ωB97M-V//ωB97X-D3(BJ) predicts that the gas-phase reaction SiCl3(CH2CH2CH3) + Si(NH2)(OSiH3)3 → Si(OSiH3)3(NHSiCl2(CH2CH2CH3)) + HCl (second reactant: a molecular model of an amino group on oxide; surface modeled: silicon oxynitride) has a κ_Eckart (highest TS, 100 °C) of 1, a κ_Eckart (highest TS, 200 °C) of 1, a κ_Eckart (highest TS, 300 °C) of 1 and a κ_Eckart (highest TS, 400 °C) of 1. ωB97M-V//ωB97X-D3(BJ) predicts that the gas-phase reaction Si(CH3)2(N(CH3)2)2 + Si(NH2)4 → Si(CH3)2(N(CH3)2)(NHSi(NH2)3) + HN(CH3)2 (second reactant: a molecular model of an amino group; surface modeled: silicon nitride) has a κ_Eckart (highest TS, 100 °C) of 1, a κ_Eckart (highest TS, 200 °C) of 1, a κ_Eckart (highest TS, 300 °C) of 1 and a κ_Eckart (highest TS, 400 °C) of 1. ωB97M-V//ωB97X-D3(BJ) predicts that the gas-phase protolysis TaF5 + CH3CH(CH3)OH → Ta(CH3CH(CH3)O)F4 + HF has a κ_Eckart (highest TS, 100 °C) of 1, a κ_Eckart (highest TS, 200 °C) of 1, a κ_Eckart (highest TS, 300 °C) of 1 and a κ_Eckart (highest TS, 400 °C) of 1. ωB97M-V//ωB97X-D3(BJ) gives the gas-phase reaction of RhCl(CO)₂ with Si₂H₆ giving the oxidative-addition product Rh(SiH₃)₂Cl(CO)₂ a κ_Eckart (highest TS, 100 °C) of 1, a κ_Eckart (highest TS, 200 °C) of 1, a κ_Eckart (highest TS, 300 °C) of 1 and a κ_Eckart (highest TS, 400 °C) of 1. ωB97M-V//ωB97X-D3(BJ) gives the gas-phase reaction CoCp(CO)2 + C6H5OH → Co(OC6H5)(CO)2 + CpH (second reactant: a molecular model of a phenolic hydroxyl; surface modeled: an oxidised carbon mask, or a resist) an Eckart transmission coefficient κ at 100 °C (highest TS, triplet pathway) of 1, an Eckart transmission coefficient κ at 200 °C (highest TS, triplet pathway) of 1, an Eckart transmission coefficient κ at 300 °C (highest TS, triplet pathway) of 1 and an Eckart transmission coefficient κ at 400 °C (highest TS, triplet pathway) of 1. ωB97M-V//ωB97X-D3(BJ) predicts that vapor-phase BH₃ addition to MoO₂I₂ producing MoH(O)(BH₂O)I₂ has a κ_Eckart (highest TS, 100 °C) of 1, a κ_Eckart (highest TS, 200 °C) of 1, a κ_Eckart (highest TS, 300 °C) of 1 and a κ_Eckart (highest TS, 400 °C) of 1. ωB97M-V//ωB97X-D3(BJ) predicts that the gas-phase reaction SiCl(CH3)3 + Si(CH3)(OSiH3)3 → Si(CH3)4 + SiCl(OSiH3)3 (second reactant: a molecular model of a methyl; surface modeled: a low-k organosilicate) (remark: another of the model's groups binds in the highest saddle, which may lie too low) has a κ_Eckart (highest TS, 100 °C) of 1, a κ_Eckart (highest TS, 200 °C) of 1, a κ_Eckart (highest TS, 300 °C) of 1 and a κ_Eckart (highest TS, 400 °C) of 1. ωB97M-V//ωB97X-D3(BJ) predicts that the protolytic elimination of HCl from WOCl₄ + HCOOH to form WO(HCOO)Cl₃ in the gas phase has a κ_Eckart (highest TS, 100 °C) of 1, a κ_Eckart (highest TS, 200 °C) of 1, a κ_Eckart (highest TS, 300 °C) of 1 and a κ_Eckart (highest TS, 400 °C) of 1. ωB97M-V//ωB97X-D3(BJ) gives the gas-phase reaction MoCl5 + Si(CH3)(OSiH3)3 → Mo(CH3)Cl4 + SiCl(OSiH3)3 (second reactant: a molecular model of a methyl; surface modeled: a low-k organosilicate) a κ_Eckart (highest TS, 100 °C) of 1, a κ_Eckart (highest TS, 200 °C) of 1, a κ_Eckart (highest TS, 300 °C) of 1 and a κ_Eckart (highest TS, 400 °C) of 1. ωB97M-V//ωB97X-D3(BJ) gives the gas-phase ligand exchange TiF4 + SiH(CH3)3 → TiHF3 + SiF(CH3)3 a κ_Eckart (highest TS, 100 °C) of 1, a κ_Eckart (highest TS, 200 °C) of 1, a κ_Eckart (highest TS, 300 °C) of 1 and a κ_Eckart (highest TS, 400 °C) of 1. ωB97M-V//ωB97X-D3(BJ) predicts that the protolytic elimination of HF from MoO₂F₂ + CH₃OH to form MoO₂(CH₃O)F in the gas phase has a κ_Eckart (highest TS, 100 °C) of 1.2, a κ_Eckart (highest TS, 200 °C) of 1.1, a κ_Eckart (highest TS, 300 °C) of 1.1 and a κ_Eckart (highest TS, 400 °C) of 1.1. ωB97M-V//ωB97X-D3(BJ) predicts that the gas-phase reaction between AlCl₃ and CH₃ yielding AlCl₂ and CH₃Cl by abstraction has a κ_Eckart (highest TS, 100 °C) of 1, a κ_Eckart (highest TS, 200 °C) of 1, a κ_Eckart (highest TS, 300 °C) of 1 and a κ_Eckart (highest TS, 400 °C) of 1. ωB97M-V//ωB97X-D3(BJ) predicts that the gas-phase silylation Cu(P(CH3)3)Cp + SiH4 → Cu(P(CH3)3)(SiH3) + CpH has a κ_Eckart (highest TS, 100 °C) of 3, a κ_Eckart (highest TS, 200 °C) of 1.9, a κ_Eckart (highest TS, 300 °C) of 1.5 and a κ_Eckart (highest TS, 400 °C) of 1.4. ωB97M-V//ωB97X-D3(BJ) gives the gas-phase reaction Si(CH3)3(OCH3) + Si(OCH3)(OSiH3)3 → Si(CH3)3(OSi(OSiH3)3) + CH3OCH3 (second reactant: a molecular model of a methoxy group; surface modeled: silica) a κ_Eckart (highest TS, 100 °C) of 1.3, a κ_Eckart (highest TS, 200 °C) of 1.2, a κ_Eckart (highest TS, 300 °C) of 1.1 and a κ_Eckart (highest TS, 400 °C) of 1.1. ωB97M-V//ωB97X-D3(BJ) gives the gas-phase reaction Si(CH3)3(N(CH3)2) + cyclo[OSiH2OSiH2OSiH2] → Si(CH3)3(OSiH2OSiH2OSiH2N(CH3)2) (second reactant: a molecular model of a siloxane ring of three Si; surface modeled: silica) a κ_Eckart (highest TS, 100 °C) of 1, a κ_Eckart (highest TS, 200 °C) of 1, a κ_Eckart (highest TS, 300 °C) of 1 and a κ_Eckart (highest TS, 400 °C) of 1. ωB97M-V//ωB97X-D3(BJ) gives the gas-phase ligand exchange Ru(C2H5)Cp(CO)2 + SiCl4 → RuCpCl(CO)2 + SiCl3CH2CH3 a κ_Eckart (highest TS, 100 °C) of 1, a κ_Eckart (highest TS, 200 °C) of 1, a κ_Eckart (highest TS, 300 °C) of 1 and a κ_Eckart (highest TS, 400 °C) of 1.